Calculated properties

Crystal & Space group & Case & Method & Calculated band-gap energy [eV] \\
\hline
Ga2AuCu3Ca4 & Cm, No. 8 & +2% biaxial strain in the (001) plane, other dimensions held & hybrid DFT (HSE06) & 0.00 \\